Within PBEsol, Cd6Zn2Se5Te3 (P3m1) (remark: without LO-TO splitting) is found to have a top zone-centre optical mode of 221 cm⁻¹.

ordered W0.25Mo0.75S1.5Te0.5 (#156) ((0001) biaxial strain, ε∥ = +2.4%, ε⊥ = 0) was studied in HSE06, where its calculated band gap equals 0.5 eV.

Ca2SnSb2 (#71) was studied in MACE-MPA-0 (machine-learned potential), where its mean atomic volume equals 30 A^3/atom.

Within r2SCAN, Ag2HgSiS2Se2 (#42) is found to have a lattice constant a of 8.007 Å, a b-axis lattice constant of 8.200 Å, a c-axis lattice parameter of 11.76 Å, a ρ_calc of 5.734 g/cm³ and a mean nearest-neighbour distance of 2.335 Å.